Mg₂Pt₂Al (space group Immm); DFT (r2SCAN); maximum ρλ over the transport axes 20.8 ×10⁻¹⁶ Ω m²
Y₄RhIr₃ (space group P4/mmm); DFT (r2SCAN); cell volume per atom 19.9 Å3/atom
Cs₂HgBr (space group Cmcm); r²SCAN+rVV10; DOS at E_F with SOC 0.43 per eV per atom
La₂Au₃Al₄Sn (space group P4̄m2); DFT (r2SCAN); formation energy per atom -0.77 eV atom⁻¹
Rb₂PuO₂Cl₄ (space group C2/m); r²SCAN+U; V_zz(Rb) -1.01 ×10²¹ V/m²; EFG asymmetry parameter η at the Rb site 0.33; abs(C_Q) for Rb 3.25 MHz; highest-frequency Rb NQR line 1.66 MHz; V_zz(O) 2.75 ×10²¹ V/m²; EFG asymmetry parameter η at the O site 0.06
Zr₂TaMn (space group P4mm); DFT (r2SCAN); width of the hyperbolic frequency range 0.00 eV; mean imaginary part of the interband dielectric function from 800 to 2500 nm 46
Sc4Ga5Al (space group P4/m); DFT (r2SCAN); reflectance at a wavelength of 450 nm 51 %; reflectance at a wavelength of 550 nm 53 %; reflectance at a wavelength of 633 nm 52 %; reflectance at a wavelength of 650 nm 52 %
Tl2VF4 (space group I4/mmm); hybrid DFT (HSE06); max abs(m) in V atomic spheres 2.26 μB
Sr2AlSbTe5 (space group Cmc21); r²SCAN+rVV10; number of 5p electrons per tellurium atom in filled states 4.8; Te 5p-band center vs. VBM (occupied states) -2.18 eV
C₁₄H₈F₁₂FeP₂ (space group C2/c); r²SCAN+rVV10; cell volume per atom 10.9 Å3/atom
Co₂OF₃ (space group C2/m); r²SCAN+U; average Co Bader charge 1.68 e; average O Bader charge -1.07 e; average F Bader charge -0.76 e
NH₄ReCl₆ (space group C2/c); r²SCAN+rVV10; net magnetization 0.17 Bohr magnetons per atom
SrRhSn₄ (space group Cmcm); DFT (r2SCAN); volume-specific absorption cross-section σ_abs/V of a small sphere in H₂O (400–700 nm) 16 μm²/μm³; volume-specific absorption cross-section σ_abs/V of a small sphere in H₂O (700–1350 nm) 4.1 μm²/μm³
HgIn₂Te₂ (space group P2₁/m); r²SCAN+rVV10; DOS at E_F with SOC 0.35 per eV per atom
Sr₃In₂As₄ (space group C2/c); r²SCAN+rVV10; electron effective mass along b 0.14 m₀; electron effective mass at 10° from the normal to the ab plane 0.17 m₀; electron effective mass along a direction 10° from [100] 0.50 m₀
TiNb₄C₄ (space group I4/m); DFT (r2SCAN); K_0 233 GPa